Crystal  Space group  Functional  Remark  Result  observed
CuAs2O4  P42/mbc, no. 135  BLYP  it relaxed far from the starting structure  highest Γ-point phonon frequency including LO-TO splitting 720 cm^-1  -
3C-SiC  F-43m, no. 216  r²SCAN+D4  -  highest Γ-point phonon frequency including LO-TO splitting 986 cm^-1; long-wavelength LO phonon frequency ωLO 986 cm^-1  zone-centre LO phonon 970 cm⁻¹ (β)
Cs2SO4  Pnma, no. 62  PBEsol, harmonic, on the crystal relaxed again in that  -  highest Γ-point phonon frequency including LO-TO splitting 1128 cm^-1  -
Nb2CAs MAX phase  -  HSEsol  the same as without the splitting, since it is a metal in HSEsol  highest Γ-point phonon frequency including LO-TO splitting 646 cm^-1  -
zero-dimensional perovskite Cs4PbBr6  -  r²SCANh  -  highest Γ-point phonon frequency including LO-TO splitting 127 cm^-1  -
rutile-type ZnF2  -  PBEsol, harmonic, on the crystal relaxed again in that  -  highest Γ-point phonon frequency including LO-TO splitting 504 cm^-1  -
BaFe12O19  P63/mmc, no. 194  BLYP  the same as without the splitting, since it is a metal in BLYP  highest Γ-point phonon frequency including LO-TO splitting 565 cm^-1  -
rocksalt RbI  Fm-3m, no. 225  r²SCAN+rVV10  -  highest Γ-point phonon frequency including LO-TO splitting 107 cm^-1; long-wavelength LO phonon frequency ωLO 107 cm^-1  zone-centre LO phonon 3.1513 THz
delafossite LaCuO2  R-3m  r²SCANh  -  highest Γ-point phonon frequency including LO-TO splitting 709 cm^-1  -
alpha-Cr2O3  -  r²SCAN+D4  with HSE06's ε∞  highest Γ-point phonon frequency including LO-TO splitting 755 cm^-1  -
beta-Bi2Mo2O9  -  DFT-PBEsol  -  highest Γ-point phonon frequency including LO-TO splitting 907 cm^-1  -
hcp Zn  P63/mmc  PET-MAD, harmonic, on a structure that the potential relaxed and DFT didn't  the same as without the splitting, since it has no polar mode  highest Γ-point phonon frequency including LO-TO splitting 113 cm^-1  -
α′-Ga2S3  Cc, no. 9  DFT-PBE  -  highest Γ-point phonon frequency including LO-TO splitting 409 cm^-1  Ga2S3 (γ, F-43m): zone-centre LO phonon 10.8 THz (298 K, infrared reflectivity)
zircon-type ScPO4  I41/amd, no. 141  PBE0  -  highest Γ-point phonon frequency including LO-TO splitting 1224 cm^-1  -
Ta4AlC3 MAX phase  -  OFR2  the same as without the splitting, since it is a metal in OFR2  highest Γ-point phonon frequency including LO-TO splitting 673 cm^-1  -
InTe  Fm-3m, no. 225  DFT (LDA)  the same as without the splitting, since it is a metal in LDA  highest Γ-point phonon frequency including LO-TO splitting 92.9 cm^-1  -
CdI2-type ZrSe2  -  DFT (LDA)  the same as without the splitting, since it is a metal in LDA  highest Γ-point phonon frequency including LO-TO splitting 251 cm^-1  -
chalcopyrite AgGaS2  I-42d  DFT-PBEsol  -  highest Γ-point phonon frequency including LO-TO splitting 380 cm^-1  -
rocksalt CaSe  Fm-3m, no. 225  r²SCAN+rVV10  -  highest Γ-point phonon frequency including LO-TO splitting 268 cm^-1; long-wavelength LO phonon frequency ωLO 268 cm^-1  zone-centre LO phonon 220 cm⁻¹
Al2W3O12  Pbcn, no. 60  BLYP  -  highest Γ-point phonon frequency including LO-TO splitting 1002 cm^-1  -
SrFe12O19  P63/mmc, no. 194  PBE+U  -  highest Γ-point phonon frequency including LO-TO splitting 676 cm^-1  -
KI  Fm-3m, no. 225  r²SCAN+rVV10  -  highest Γ-point phonon frequency including LO-TO splitting 142 cm^-1; long-wavelength LO phonon frequency ωLO 142 cm^-1  zone-centre LO phonon 135 cm⁻¹ (NaCl structure, 298 K, IR reflectivity analysis)
rocksalt YbTe  -  OFR2  the same as without the splitting, since it is a metal in OFR2  highest Γ-point phonon frequency including LO-TO splitting 125 cm^-1  zone-centre LO phonon 145 cm⁻¹ (IR)
pyrochlore Y2Ti2O7  Fd-3m  DFT (LDA)  -  highest Γ-point phonon frequency including LO-TO splitting 792 cm^-1  -